Within DFT (r2SCAN), a neutral Sn interstitial in Sn3Ge3Si10 (Cm) (32-atom cell) is found to have a displacement d_max of the most displaced host atom of 2.516 Å. Within mBEEF, the (11-20) surface of In2Al2P3As (P3m1) (10.1 Å film) is found to have an ionization energy of 5.84 eV. Ca2In4O9Sr (No. 155) was studied in N12, where its ΔHf equals -1.97 eV atom⁻¹. Neutral helium at an interstitial site (He_i) in Al8Pt (No. 139) (27-atom supercell) was studied in MS1, where its N(E) within ~0.4 eV of EF equals 0.343 states/eV per atom. ordered Hf0.2Zr0.8Zn (No. 123) was studied in optB88-vdW (remark: doubtful: it includes the strain energy of another functional's geometry), where its ΔHf equals -0.27 eV atom⁻¹. Within r²SCAN+D3(BJ), a two-dimensional (2D) nanosheet of CF3Sc3 (No. 148) (2L) is found to have an average distance from each atom to its closest neighbor of 2.170 Å, a thickness excluding van der Waals radii of 11.53 Å and a mean layer spacing of 6.710 Å. Al5Co4Si (No. 2) was studied in DFT (r2SCAN), where its cell parameter a equals 3.965 Å, its unit-cell edge length b equals 5.465 Å and its length of lattice vector c equals 6.318 Å. Within DFT (PBEsol), neutral antisite zinc on the zirconium sublattice (Zn_Zr) (8-fold site) in Sb3ZnZr5 (No. 193) (36-atom supercell, referenced to the pure elements) is found to have a formation energy of 1.92 eV. Within DFT-LDA, Lu4S5O3 (Cm) (remark: doubtful: it includes the strain energy of another functional's geometry) is found to have a ΔHf of -2.29 eV atom⁻¹. Within DFT (PBEsol), Al4As3B2N2P (No. 1) (remark: doubtful: the gap is so narrow that the bands may be crossed or inverted) is found to have a computed energy band gap of 0.04 eV. The (110) surface of PdNi3 (P4/mmm) (7.3 Å film) was studied in DFT (r2SCAN), where its vacuum work function equals 4.88 eV. Within mBEEF, a substitutional gallium impurity at the nickel site (Ga_Ni) (4-fold site) in Mo3Ni2O8 (No. 186) (substituted fraction x = 1/4) (remark: doubtful: the moment doesn't fit the electron count, so bands are partly filled on this k-mesh) is found to have a total spin magnetic moment of the cell of 6.529 μ_B and a maximum atom-resolved spin moment of 1.664 μ_B. Within SevenNet-l3i5 (machine-learned potential), rh-In2O3 (0001) (7.3 Å thin film) is found to have a surface energy γ of 0.93 J/m^2. A neutral vacant copper site (Va_Cu) (next to 2 Cu and 8 Zn) in Cu3MgZn9 (No. 2) (26-atom supercell, referenced to the pure elements) was studied in DFT (PBEsol), where its formation energy equals 0.66 eV. Within SevenNet-l3i5 (machine-learned potential), N6Sc8Zr (No. 148) is found to have a G_VRH of 55.76 GPa, an E_Hill of 147.4 GPa, a single-crystal elastic constant C11 of 264.4 GPa, a single-crystal elastic constant C12 of 127.3 GPa, a single-crystal elastic constant C13 of 69.32 GPa and a single-crystal elastic constant C33 of 204.3 GPa. Within DFT (PBEsol), the (001) surface of VPt5Ni6 (Immm) (5.6 Å film) is found to have a N(E) within ~0.2 eV of EF of 1.474 states/eV per atom, a spin polarization P close to the Fermi level of -36.94 % and a maximum atom-resolved spin moment of 0.503 μ_B. A sheet of SiSbTe3 (R-3) (4 layers) was studied in r²SCAN+rVV10, where its electron affinity χ equals 3.98 eV. Pt2Si3 (No. 194) was studied in r²SCAN+SOC, where its N(E) within ~0.4 eV of EF equals 0.256 states/eV per atom. Within DFT (PBEsol), a neutral Zn interstitial in La2Pd5Zn2 (P4/mmm) (36-atom cell, from the pure elements) is found to have a formation energy of 0.95 eV. Within r²SCAN+SOC, a substitutional lanthanum impurity at the yttrium site (La_Y) (site 2 of 3) in InN6Sc2Y3 (No. 8) (substituted fraction x = 1/6) is found to have a substitutional energy of 1.68 eV. A substitutional zinc impurity at the iron site (Zn_Fe) (site 2 of 3) in CoFe5Ni4 (No. 123) (20% Zn-doped) was studied in DFT (PBEsol), where its N(E) within ~0.4 eV of EF equals 0.914 states/eV per atom, its spin polarization P close to the Fermi level equals -24.23 %, its total spin magnetic moment of the cell equals 13.28 μ_B and its maximum atom-resolved spin moment equals 2.613 μ_B. Within DFT-LDA, neutral antisite gallium on the antimony sublattice (Ga_Sb) (site 1 of 3) in GaIn5Sb6 (No. 1) (36-atom supercell) is found to have a computed ε(lowest unoccupied) − ε(highest occupied) of 0.000 eV. La5AgZn4 (P4/mmm) was studied in DFT (r2SCAN), where its ΔHf equals -0.32 eV atom⁻¹. In3S6Sb (No. 11) was studied in DFT (r2SCAN), where its average electron effective mass equals 0.46 mₑ.